{"formula": "Ti4Mn3Ru", "sg": "Pmmm", "case": "-1.6% biaxial strain in the (001) plane", "xc": "MVS", "remark": "doubtful", "density of states within about 0.2 eV of the Fermi level [states/eV per atom]": 0.722, "spin polarisation near the Fermi level [%]": -62.63, "largest spin moment on one atom [μB]": 2.060}